Calculated properties

Crystal, Symmetry, Case, Method, Remark, Result
amorphous In-Ga oxide (In:Ga = 1:5), -, "O atom (bonded to 2 Ga; to 3 Ga without the defect; 3.54 Å from the defect) at an O vacancy holding one H (charge -1; as H on metal; the missing O was bonded to 3 Ga; nearest metals Ga at 1.8 Å, Ga at 1.8 Å, Ga at 2.6 Å, Ga at 3.4 Å and Ga at 3.5 Å)", LAK on r²SCAN geometries, "such values missed their lab check; a learned potential made the glass; metals trap two of the electrons, and in HSE06 such forms are almost never as stable as charge +1; includes a lasting rearrangement of the glass; the sign means little, as η is near 1", NQCC C_Q for ¹⁷O 4.93 MHz
AlHF(a) → AlF(a) + H(a) on the Al-terminated (100) face of NiAl, -, -, harmonic transition-state theory on r²SCAN+rVV10//rev-vdW-DF2, the same calculation in rev-vdW-DF2 missed its lab check on barriers, "log10 k_fwd (s⁻¹) at 200 °C 8.5; log10 k_fwd (s⁻¹) at 300 °C 9.3; log10 k_fwd (s⁻¹) at 400 °C 9.9; log10 of the reverse rate coefficient in s⁻¹ per surface site at 300 °C, for unit coverages of the reacting species 7.1"
"hydroxylated α-Al2O3(0001), with 15.3 bridging OH per nm²", -, "reaction O-Zr(NMe2)3* + H2O → O-Zr(NMe2)2(OH)* + HNMe2 (co-reactant's ligand exchange; following O-H* + Zr(NMe2)4 → O-Zr(NMe2)3* + HNMe2; the grafted Zr is bonded to one O and two OH of the surface), 1.37 nm² cell", transition-state theory on r²SCAN+rVV10, this method missed its lab check on barriers; a lower path may exist, "log k (k in s⁻¹) for crossing the barrier from an intermediate, 100 °C 6.5; log k (k in s⁻¹) for crossing the barrier from an intermediate, 200 °C 7.6; log k (k in s⁻¹) for crossing the barrier from an intermediate, 300 °C 8.3; log k (k in s⁻¹) for crossing the barrier from an intermediate, 400 °C 8.8"
diamond cubic silicon, Fd-3m, "substitutional Ga impurity paired with a substitutional Ga impurity, M_tot = 0 μ_B at q = 0, M_tot = 1 μ_B at q = -1", r2SCAN meta-GGA, -, total mass-weighted distortion ΔQ (0/-1) 2.10 amu^½ Å; largest atomic displacement between the 0 and -1 charge states 0.16 Å
"clean, distorted cubic TaN(100) surface", -, "N atom (bonded to 2 C and Hf, and to Ta of the surface; N-C 1.47 Å, N-Hf 2.29 Å, N-surface Ta 2.30 Å; one of 2 alike) of intact adsorbed Hf(NMe2)4, θ = 0.65 nm⁻²", r²SCAN ΔSCF on r²SCAN+rVV10 geometries, "its lab check passed, but had no case like this; the thin slab distorts; the surface is metastable, as it has a lower form; the slab is probably too thin, so it may be 0.4 eV off; the hole is probably overscreened in this small cell", "N 1s core-level binding energy (CLBE, Fermi-level reference, aligned to one measured peak) 399.24 eV; nitrogen 1s core-electron binding energy shift (ΔCEBE) from the same level in the substrate 0.82 eV; ΔBE_final(N 1s) vs. substrate peak 1.30 eV"
the aqueous cleavage of the Si-N bond of Si(OSiH3)3-NHSiH3 (a cluster model of silicon oxynitride) by F⁻ with NH4⁺, -, "3 further explicit waters, etchant at 1 mol/L, its parts already together, associative path", ωB97M-V/C-PCM//B3LYP-D4, this method missed its lab check; the change with temperature is unreliable; ωB97M-V's Si-N barriers are far below those from measured etch rates, log10 of the per-bond transition state theory rate in s⁻¹ at 80 °C with 1 M preformed etchant complex 2.5
a-InGaO (In:Ga = 2:1), -, "O atom (bonded to 2 In and 1 Ga; 2.59 Å from the defect) at an O vacancy holding one H (charge -1; as H on metal; the missing O was bonded to 1 In and 2 Ga; nearest metals In at 1.7 Å, Ga at 1.9 Å, Ga at 2.4 Å, In at 3.2 Å and Ga at 3.4 Å)", r2SCAN meta-GGA, "not checked against measurements; a learned potential made the glass; it may ionize in a larger cell; metals trap two of the electrons, and in HSE06 such forms are almost never as stable as charge +1; without the cell's charged background, about 0.2 eV higher per unit of positive charge; with the core hole its sign may differ", "O 1s binding energy shift in the initial-state approximation, relative to the O mean in the pristine film 0.03 eV; O 1s binding energy shift in the initial-state approximation, relative to the same atom without the defect -0.11 eV"
"hydroxylated monoclinic HfO2(-111), with 2.3 terminal OH and 2.3 bridging OH per nm²", -, "surface O atom (bonded to 3 Hf, and to V of the adsorbate; 1.3 Å below the adsorbate-free surface's top heavy atom) beside the adsorbed product of the step O-H* + VOCl3 → O-VOCl2* + HCl, coverage 0.76 per nm²", PBEsol ΔSCF on r²SCAN+rVV10 geometries, "its lab check passed, but had no case like this; the product may have lower forms", BE(O 1s) relative to E_vac of the surface prior to adsorption (single-line experimental calibration) 535.49 eV; oxygen 1s core-electron binding energy shift (ΔCEBE) from the same level in the substrate 0.14 eV
clean (100) facet of TiN, -, "ordered monolayer of the carboxylic acid C13H23F3O2 (R-COOH → RCOO* + ½ H2, R = 12,12,12-trifluorododecyl), molecular coverage 3.2 nm⁻², 2 per periodic cell", BEEF-vdW on rev-vdW-DF2 geometries, not checked against measurements, reaction energy per molecule relative to the uncoated surface and gas-phase molecules (negative = favorable) -2.84 eV; work function of the unfunctionalized surface 3.14 eV
(101)-oriented alpha-cristobalite SiO2 with 4.9 Q3 Si-OH surface sites per nm², -, "band of the Hf-O stretch of O bonded to Hf and Mg (one mode per cell) at the reacting site after the step Mg-O-H* + Hf(NMe2)4 → Mg-O-Hf(NMe2)3* + HNMe2 (earlier: MgCp2 binds at O-H and loses Cp as CpH, then H2O replaces the grafted group's Cp with OH, releasing CpH), A_cell = 1.6 nm²", rev-vdW-DF2, the product may have lower forms, mean bond distance of the stretching bonds 1.902 Å
amorphous indium gallium zinc oxide with an atomic ratio of In:Ga:Zn = 1:4:1, -, "In atom (bonded to 6 O; 3.50 Å from the defect) at an O vacancy (charge +2; the missing O was bonded to 1 In and 2 Ga; nearest metals Ga at 2.1 Å, In at 2.1 Å, Ga at 2.6 Å, Ga at 3.0 Å and In at 3.5 Å)", r2SCAN meta-GGA, "such values missed their lab check, which had only other elements; a learned potential made the glass", C_Q (e²qQ/h) of ¹¹⁵In 174 MHz; quadrupole asymmetry parameter η 0.38
clean (111) surface of copper, -, "Si atom (in SiH3; bonded to 3 H, and to 3 Cu of the surface) of the adsorbed product of the step SiH3(NiPr2) → SiH3* + NiPr2*, θ = 1.14 nm⁻²", r²SCAN ΔSCF on r²SCAN+rVV10 geometries, "its lab check passed, but had no case like this; the product may have lower forms", "Si 2p3/2 core-level binding energy (CLBE, Fermi-level reference, aligned to one measured peak) 99.65 eV"